Calculated properties

Al2Mo3V3C4 [P-3m1, no. 164], lattice parameters set to Ta3Mo3Al2C4 values / HISS / calculated energy band gap 0.0 eV
Ca2AlVO6 [Fm-3m] / N12 (remark: doubtful) / relative permittivity ε_r (electronic contribution, averaged over directions) 6.508 / zero-frequency electronic refractive index (directional average) 2.551
Zn4CaS5 [I-4m2, no. 119] / PBEsol (remark: without LO-TO splitting) / maximum zone-center phonon frequency (no LO-TO splitting) 366 cm-1
HgCd4SeTe4 [I-4, no. 82] / MACE-MPA-0 (machine-learned potential) / V/N 35 A^3/atom